Simulation summary

At the r²SCAN+SOC level, electron transport in alpha-ruthenium tetraphosphide (P2$_{1}$/c) (remark: The undoped crystal's own electrons and holes change the coefficient by 10 μV/K or more up to 10¹⁹ per cm³ at 900 K, and the second set's often at heavier doping and lower temperature too. Those values hang on the gap, and on giving electrons and holes the same relaxation time. r2SCAN usually makes a gap too narrow. HSE06 gives these bands a gap of 1.49 eV) shows a highest power factor over relaxation time (300 K) of 33 ×10¹⁰ W/(m K² s), a highest power factor over relaxation time (600 K) of 71 ×10¹⁰ W/(m K² s) and a highest power factor over relaxation time (900 K) of 93 ×10¹⁰ W/(m K² s).
According to r²SCAN+SOC, holes in Rb2TeI6 (Fm-3m) (remark: The undoped crystal's own electrons and holes change the coefficient by 10 μV/K or more up to 10¹⁸ per cm³ at 900 K, and the second set's often at heavier doping and lower temperature too. Those values hang on the gap, and on giving electrons and holes the same relaxation time. r2SCAN usually makes a gap too narrow. HSE06 gives these bands a gap of 1.51 eV) has a highest power factor over relaxation time (300 K) of 18 ×10¹⁰ W/(m K² s), a highest power factor over relaxation time (600 K) of 28 ×10¹⁰ W/(m K² s) and a highest power factor over relaxation time (900 K) of 30 ×10¹⁰ W/(m K² s).
According to HSE06+SOC, electron transport in rhombohedral sodium metathioborate (NaBS$_{2}$) (R$\bar{3}$c) has a highest power factor over relaxation time (300 K) of 19 ×10¹⁰ W/(m K² s), a highest power factor over relaxation time (600 K) of 24 ×10¹⁰ W/(m K² s) and a highest power factor over relaxation time (900 K) of 26 ×10¹⁰ W/(m K² s).
According to HSE06+SOC, electrons in CdSe2O5 (C2/c) has a highest power factor over relaxation time (300 K) of 7.1 ×10¹⁰ W/(m K² s), a highest power factor over relaxation time (600 K) of 14 ×10¹⁰ W/(m K² s) and a highest power factor over relaxation time (900 K) of 18 ×10¹⁰ W/(m K² s).
At the r²SCAN+SOC level, electron transport in monoclinic PtGeSe$_{4}$ (C2/m) (remark: The undoped crystal's own electrons and holes change the coefficient by 10 μV/K or more up to 10¹⁸ per cm³ at 600 K and up to 10¹⁹ at 900 K, and the second set's often at heavier doping and lower temperature too. Those values, of which some even have their sign reversed, hang on the gap, and on giving electrons and holes the same relaxation time. r2SCAN usually makes a gap too narrow. HSE06 gives these bands a gap of 0.94 eV) shows a highest power factor over relaxation time (300 K) of 28 ×10¹⁰ W/(m K² s), a highest power factor over relaxation time (600 K) of 61 ×10¹⁰ W/(m K² s) and a highest power factor over relaxation time (900 K) of 77 ×10¹⁰ W/(m K² s).
At the r²SCAN+SOC level, electron transport in monoclinic InGa$_{2}$AlS$_{6}$ (indium gallium aluminum sulfide) (C2/c) shows a highest power factor over relaxation time (with a coefficient of at least 100 microvolt per K, 300 K) of 4.8 ×10¹⁰ W/(m K² s).
At the HSE06+SOC level, free holes in tetragonal TlAgI$_{2}$ (thallium silver iodide) (I4/mcm) shows a highest power factor over relaxation time (with a coefficient of at least 100 microvolt per K, 300 K) of 2.9 ×10¹⁰ W/(m K² s).
According to HSE06+SOC, free holes in tetragonal Sr$_{4}$CaS$_{5}$ (strontium calcium sulfide) (I4/mmm) has a highest power factor over relaxation time (300 K) of 7.5 ×10¹⁰ W/(m K² s), a highest power factor over relaxation time (600 K) of 24 ×10¹⁰ W/(m K² s) and a highest power factor over relaxation time (900 K) of 45 ×10¹⁰ W/(m K² s).
According to HSE06+SOC, free holes in monoclinic Pb$_{2}$As$_{3}$O$_{6}$Br (P2$_{1}$/m) has a highest power factor over relaxation time (300 K) of 6.1 ×10¹⁰ W/(m K² s), a highest power factor over relaxation time (600 K) of 10 ×10¹⁰ W/(m K² s) and a highest power factor over relaxation time (900 K) of 13 ×10¹⁰ W/(m K² s).
According to HSE06+SOC, free holes in trigonal YAgP$_{2}$S$_{6}$ (P$\bar{3}$1c) has a highest power factor over relaxation time (300 K) of 15 ×10¹⁰ W/(m K² s), a highest power factor over relaxation time (600 K) of 21 ×10¹⁰ W/(m K² s) and a highest power factor over relaxation time (900 K) of 23 ×10¹⁰ W/(m K² s).
According to r²SCAN+SOC, electron transport in hexagonal tricalcium silicate (Ca$_{3}$SiO$_{5}$) (P6$_{3}$mc) has a highest power factor over relaxation time (300 K) of 2.9 ×10¹⁰ W/(m K² s), a highest power factor over relaxation time (600 K) of 8.0 ×10¹⁰ W/(m K² s) and a highest power factor over relaxation time (900 K) of 14 ×10¹⁰ W/(m K² s).
According to r²SCAN+SOC, electron transport in orthorhombic Ag$_{2}$GeTe$_{3}$ (Cmc2$_{1}$) (remark: The undoped crystal's own electrons and holes change the coefficient by 10 μV/K or more up to 10¹⁹ per cm³ at 600 K and up to 10²⁰ at 900 K, and the second set's often at heavier doping and lower temperature too. Those values hang on the gap, and on giving electrons and holes the same relaxation time. r2SCAN usually makes a gap too narrow. HSE06 gives these bands a gap of 0.44 eV) has a highest power factor over relaxation time (with a coefficient of at least 100 microvolt per K, 300 K) of 8.9 ×10¹⁰ W/(m K² s).
At the HSE06+SOC level, electron transport in rock-salt rubidium fluoride (Fm$\bar{3}$m) shows a highest power factor over relaxation time (300 K) of 2.9 ×10¹⁰ W/(m K² s), a highest power factor over relaxation time (600 K) of 8.1 ×10¹⁰ W/(m K² s) and a highest power factor over relaxation time (900 K) of 15 ×10¹⁰ W/(m K² s).
At the HSE06+SOC level, electrons in CoSc7Cl12 (R-3) (remark: The electrons are so heavy that they may hop rather than move in bands, which the calculation assumes) shows a highest power factor over relaxation time (300 K) of 3.9 ×10¹⁰ W/(m K² s), a highest power factor over relaxation time (600 K) of 3.5 ×10¹⁰ W/(m K² s) and a highest power factor over relaxation time (900 K) of 2.5 ×10¹⁰ W/(m K² s).
At the r²SCAN+SOC level, free holes in tetragonal indium monosulfide (InS) (I4/mmm) (remark: The undoped crystal's own electrons and holes change the coefficient by 10 μV/K or more up to 10¹⁹ per cm³ at 600 K and up to 10²⁰ at 900 K, and the second set's often at heavier doping and lower temperature too. Those values, of which some even have their sign reversed, hang on the gap, and on giving electrons and holes the same relaxation time. r2SCAN usually makes a gap too narrow. HSE06 gives these bands a gap of 0.63 eV) shows a highest power factor over relaxation time (with a coefficient of at least 100 microvolt per K, 600 K) of 29 ×10¹⁰ W/(m K² s).
At the r²SCAN+SOC level, electrons in K3Sb2(NO3)2F7 (C2/m) shows a highest power factor over relaxation time (300 K) of 11 ×10¹⁰ W/(m K² s), a highest power factor over relaxation time (600 K) of 12 ×10¹⁰ W/(m K² s) and a highest power factor over relaxation time (900 K) of 12 ×10¹⁰ W/(m K² s).
According to HSE06+SOC, electron transport in chalcostibite copper antimony disulfide has a highest power factor over relaxation time (300 K) of 30 ×10¹⁰ W/(m K² s), a highest power factor over relaxation time (600 K) of 67 ×10¹⁰ W/(m K² s) and a highest power factor over relaxation time (900 K) of 93 ×10¹⁰ W/(m K² s).
According to HSE06+SOC, electrons in Cu2ZnSiTeS3 (Cm) has a highest power factor over relaxation time (300 K) of 4.9 ×10¹⁰ W/(m K² s), a highest power factor over relaxation time (600 K) of 21 ×10¹⁰ W/(m K² s) and a highest power factor over relaxation time (900 K) of 42 ×10¹⁰ W/(m K² s).
At the r²SCAN+SOC level, electron transport in cubic Ba$_{2}$ZnMoO$_{6}$ (barium zinc molybdenum oxide) (Fm$\bar{3}$m) shows a highest power factor over relaxation time (300 K) of 16 ×10¹⁰ W/(m K² s), a highest power factor over relaxation time (600 K) of 34 ×10¹⁰ W/(m K² s) and a highest power factor over relaxation time (900 K) of 41 ×10¹⁰ W/(m K² s).
At the HSE06+SOC level, electron transport in tetragonal SrCa$_{2}$PN (P4/mmm) shows a highest power factor over relaxation time (with a coefficient of at least 100 microvolt per K, 600 K) of 9.6 ×10¹⁰ W/(m K² s) and a highest power factor over relaxation time (with a coefficient of at least 100 microvolt per K, 900 K) of 22 ×10¹⁰ W/(m K² s).
At the HSE06+SOC level, electron transport in monoclinic Ba$_{3}$P$_{3}$N$_{7}$ (P2/c) shows a highest power factor over relaxation time (300 K) of 9.6 ×10¹⁰ W/(m K² s), a highest power factor over relaxation time (600 K) of 17 ×10¹⁰ W/(m K² s) and a highest power factor over relaxation time (900 K) of 20 ×10¹⁰ W/(m K² s).
At the r²SCAN+SOC level, electron transport in tetragonal AgAl$_{3}$As$_{2}$Se$_{2}$ (P$\bar{4}$m2) shows a highest power factor over relaxation time (300 K) of 6.6 ×10¹⁰ W/(m K² s), a highest power factor over relaxation time (600 K) of 28 ×10¹⁰ W/(m K² s) and a highest power factor over relaxation time (900 K) of 57 ×10¹⁰ W/(m K² s).
At the r²SCAN+SOC level, free holes in tetragonal Ca$_{5}$As$_{3}$F (I4/mcm) shows a highest power factor over relaxation time (300 K) of 6.1 ×10¹⁰ W/(m K² s), a highest power factor over relaxation time (600 K) of 18 ×10¹⁰ W/(m K² s) and a highest power factor over relaxation time (900 K) of 30 ×10¹⁰ W/(m K² s).
According to r²SCAN+SOC, free holes in alpha-silver aluminate has a highest power factor over relaxation time (300 K) of 59 ×10¹⁰ W/(m K² s), a highest power factor over relaxation time (600 K) of 97 ×10¹⁰ W/(m K² s) and a highest power factor over relaxation time (900 K) of 120 ×10¹⁰ W/(m K² s).